DFT results

compound; space group; system; functional; remark; result
AlFeSc; Amm2; neutral Fe vacancy (VFe) (site 2 of 3), 36-atom supercell, referenced to the pure elements; PBEsol; -; defect formation energy 1.31 eV
Au₃AgMg₆Ba; Amm2; -; r²SCAN; -; theoretical band gap 0.00 eV
ZnSrBaP₂; Cmc2₁; -; HSE06; -; volume 26.9 Å³ per atom
TaTi₅N₆; C2/m; -; PBEsol; -; elastic Debye temperature 801.8 K
Ti2Te; I4/mmm; neutral H interstitial, 27-atom cell, Ti-rich; HSE06; doubtful: it includes the strain energy of another functional's geometry; defect formation energy -0.23 eV
BaSiTe₃; P1̄; (010) surface plane, film 7.7 angstroms in thickness; HSE12; -; electron affinity 3.54 eV
rhombohedral CuLaO₃; -; Cl atom occupying an O lattice site (ClO), on 1 of 24 sublattice sites; LDA; doubtful: it includes the strain energy of another functional's geometry; substitution energy 2.21 eV
TiGeTe₆; C2/m; 2D sheet, 2-layer; r2SCAN+D3(BJ); -; mean electron mass 0.13 electron masses
HgZnSTe; P63mc; I substituting for Te, 1 in 8; AM05; doubtful: it includes the strain energy of another functional's geometry; substitution energy 0.26 eV
TlIn3Sc4O8; Pm; -; SevenNet-l3i5+D3(BJ) (machine-learned potential); -; energy of formation -2.33 eV per atom
Cu₂CaBaSi₂; P3̄m1; -; HSE06; doubtful: it includes the strain energy of another functional's geometry; energy of formation -0.29 eV per atom
Cu₂Ni₂Co; I4mm; -; PBEsol+DMFT; -; theoretical band gap 0.00 eV